Simulation summary

| Compound | Space group | Case | expt. | Method | Result |
|---|---|---|---|---|---|
| cubic trimagnesium dinitride | - | point defect Co<sub>Mg</sub>, 1/24 substitution | undoped Mg3N2 (anti-bixbyite, Ia-3): band gap = 2.8 eV | DFT-r2SCAN | calculated width of the largest electronic gap close to E<sub>F</sub> 1.131 eV; calculated energy gap between occupied and unoccupied states 1.131 eV |
| intermetallic MgY<sub>3</sub>Rh<sub>8</sub> | No. 8 | - | - | HSEsol | density of states N(E) averaged over approximately E<sub>F</sub> ± 0.4 eV 0.546 states/eV per atom |